Compound	System	Method	Remark	Energy relative to the preferred form with site symmetry m [eV]	Mean nearest-neighbor distance of V [Å]	Shortest nearest-neighbor distance of V [Å]	Longest nearest-neighbor distance of V [Å]	Displacement of V from the lattice site [Å]	Magnetic moment per dopant [μB]
4H-SiC (space group P6₃mc) in which V replaces 2.78% of the Si atoms (1.3×10²¹ cm⁻³)	periodic array of neutral dopants, site beside 4 C (quasi-cubic), at the undoped r2SCAN lattice, lowest competing form, site symmetry 3m	DFT-r2SCAN	not checked against measurements	0.11	1.966	1.960	1.985	0.04	1